When a neutral lattice vacancy (site 1 of 2) in dhcp palladium (36-atom cell) is calculated with r²SCAN (remark: doubtful), the electronic density of states near the Fermi level (within about 0.4 eV) is 1.571 states/eV per atom. When substitutional N on the C site (site 1 of 5) in carborundum (P3m1) (1 in 20) is calculated with GGA-PBE (remark: doubtful: it includes the strain energy of another functional's geometry), the ΔE_sub is 0.0 eV. When the (010) surface of In2GaAlN4 (Cm) (5.0 Å film) is calculated with BLYP, the valence band maximum below the vacuum level is 4.9 eV. We ran GGA-PBE on the (110) surface of Mo2Pt3Pd (Pmm2) (9.0 Å film) and found that its calculated band gap is 0.0 eV. We ran MACE-MPA-0 (machine-learned potential) on a neutral O vacancy (6-fold site) in Sr2TiSnO6 (I4/m) (30-atom cell, from the pure elements) and found that its formation enthalpy is 4.7 eV. When substitutional Hf on the Ti site in Ti₂CN (P3̄m1) (5.56% Hf) is calculated with GGA-PBE, the electronic density of states near the Fermi level (within about 0.4 eV) is 0.404 states/eV per atom. We ran GGA-PBE on the (0001) surface plane of corundum-type diindium trioxide (R3̄c) (7.3 Å film) and found that its valence band maximum below the vacuum level is 6.7 eV. In the lab, In2O3 (Ia-3) shows an ionisation energy of 8.15 eV. When neutral W on the Ti site (site 1 of 2) in Ti₂W₃CN₄ (P3m1) (40-atom cell, from the pure elements) is calculated with revPBE (remark: doubtful: it includes the strain energy of another functional's geometry), the formation enthalpy is 1.7 eV. When K3NaBa2Sn2O8 (P1) is calculated with MACE-MPA-0 (machine-learned potential), the cell volume per atom is 18 Å^3/atom. When ScAlN₂ (P6̄m2) is calculated with DFT-LDA, the cell volume per atom is 11 Å^3/atom. We ran r²SCAN on InGaO3 (R3c) and found that its elastic tensor component C44 is 71.11 GPa, its Poisson's ratio νH in the Hill approximation is 0.309, its longitudinal sound velocity vl (polycrystalline) is 6.479 km s⁻¹, its aggregate shear-wave velocity VS is 3.407 km s⁻¹ and its θD from the mean sound velocity is 510.1 K. We ran DFT-LDA on a 2D slab of WMoSe₄ (C2/m) (2 layers) and found that its valence band maximum below the vacuum level is 5.3 eV. We ran HSE06@PBE on a 2D slab of SrSbSe₃ (R3̄) (2 layers) and found that its valence band maximum below the vacuum level is 6.4 eV. We ran GGA-PBEsol on Sc₆YGaN₈ (P1̄) (remark: doubtful: it relaxed to a cell whose proportions differ from the given one's by over 8%) and found that its average electron effective mass is 0.20 m₀. When C15b ZrNi₅ is calculated with GGA-PBE (remark: doubtful), the electronic density of states near the Fermi level (within about 0.4 eV) is 1.154 states/eV per atom and the spin polarisation near the Fermi level is -17.78 %. We ran GGA-PBE on the (112̄0) surface plane of CdZrCSe (P3m1) (4.0 Å film) and found that its average nearest-neighbor distance is 2.151 Å, its distance between the top and bottom atomic planes of the slab is 2.214 Å and its min. internuclear distance is 1.919 Å.